DFT results

According to HSE, orthorhombic yttrium oxide sulfide (Y2O2S) [Immm, No. 71] has a net moment of 0.00 μB/atom.